First-principles data

| Formula | Case | Functional | Heat of solution of Y on Nb's site [eV] | Heat of solution of Y on Nb's site at saturation [eV] | Change of volume by one atom of Y on Nb's site [Å³] | Binding energy of Y on Nb's site with a vacancy [eV] |
|---|---|---|---|---|---|---|
| B1 niobium carbide | dilute limit of Y doping | r2SCAN | -0.62 | 0.62 | 6.9 | 0.20 |